Calculated properties

compound	method	remark	nearest-neighbor Ru distance at the saddle point of the minimum-barrier hop [Å]	height above the topmost atom of the clean surface at the saddle point of the lowest-barrier hop [Å]	Bader charge at the saddle point of the lowest-barrier hop [e]	adatom spin moment magnitude (Hirshfeld) at the lowest-barrier hopping saddle point [μ_B]
a single Mo adatom on Ru(0001) with Mo in a quarter of its top layer	r2SCAN+rVV10	the added element's arrangement is assumed	2.24	1.80	0.32	0.00